Within r2SCAN+D3(BJ), a Cl substitutional on Se (Cl_Se) (site 1 of 3) in NbS3Se3Sn2 (No. 156) (on 1 of 12 sublattice sites) (remark: doubtful: the average over energy may be far from the value at the Fermi level itself, and can even change the other way) is found to have a density of states N(E) averaged over approximately E_F ± 0.4 eV of 0.204 states/eV per atom. Within mBEEF, Al3PtRu4Ti2 (No. 8) is found to have a density of states N(E) averaged over approximately E_F ± 0.4 eV of 0.351 states/eV per atom. Within optB88-vdW, a Ge substitutional on Si (Ge_Si) (next to 5 Si, 1 V and 4 W) in Si4VW (No. 123) (on 1 of 16 sublattice sites) is found to have a density of states N(E) averaged over approximately E_F ± 0.4 eV of 0.315 states/eV per atom. Within OFR2, a Pb substitutional on Ag (Pb_Ag) in AgCu2MnSe4 (No. 121) (on 1 of 4 sublattice sites) is found to have a density of states N(E) averaged over approximately E_F ± 0.4 eV of 0.510 states/eV per atom, a spin polarization around the Fermi energy of 45.01 %, a net spin magnetisation per cell of 9.754 μB and a maximum site-projected spin moment of 3.296 μB.